DFT results

When the neutral As self-interstitial (As_i) in SrAs (Immm) (supercell size: 32 atoms, chemical potential limit: Sr-rich) is calculated with r2SCAN, the defect formation energy is 2.59 eV. We ran BLYP on a (100)-oriented film of BaPdSn3 (≈10 Å thick, Pd → Au substitution at the outermost Pd sites) and found that its work function is 3.03 eV. When the (10-10) surface plane of YRuCo2Ga4 (R-3m) (3.5 Å slab) is calculated with LDA (remark: doubtful: it includes the strain energy of another functional's geometry), the surface energy is 2.00 J/m2. We ran HSE06 on the (110) surface plane of InAl2As3 (Cmc2_1) (12.3 Å slab) and found that its theoretical smallest direct gap is 2.306 eV.